[Stillinger-Weber (force field)] CdHg₂S₂Se (R3m, rhombohedral): Voigt–Reuss–Hill shear modulus = 26.63 GPa, Hill-averaged Young's modulus = 69.91 GPa, C11 = 101.0 GPa, C12 = 45.87 GPa, C13 = 40.76 GPa, C33 = 102.9 GPa
[MACE-MPA-0 (machine-learned potential)] ordered LaHf₀.₂₅Zr₀.₇₅Ge (C2/m, monoclinic): Voigt–Reuss–Hill shear modulus = 28.51 GPa, Hill-averaged Young's modulus = 73.05 GPa, maximum phonon frequency at Γ (simulation cell) = 141.9 1/cm, mixing energy relative to LaZrGe and LaHfGe in the I4/mmm structure = -0.735 meV atom⁻¹, Hill-averaged Poisson ratio = 0.281, longitudinal wave velocity of the polycrystalline aggregate = 3.658 km s⁻¹
[PBEsol] SnSi5 (P3m1): Voigt–Reuss–Hill shear modulus = 45.94 GPa, Hill-averaged Young's modulus = 115.4 GPa, C11 = 141.1 GPa, C12 = 51.00 GPa, C13 = 40.24 GPa, C33 = 165.6 GPa
[PET-OMAD-S (machine-learned potential)] AuVO₃ (Cm, monoclinic): Voigt–Reuss–Hill shear modulus = 23.21 GPa, Hill-averaged Young's modulus = 63.83 GPa, Hill-averaged Poisson ratio = 0.375, longitudinal wave velocity of the polycrystalline aggregate = 4.318 km s⁻¹, transverse wave speed c_T in a polycrystalline solid = 1.930 km s⁻¹, θ_D from the mean sound velocity = 258.5 K